DFT results

crystal; symmetry; case; method; VBM depth below vacuum [eV]
CuKS(001) surface; Pnma, no. 62; d_slab = 6.2 Å; PBEsol+D3; 3.02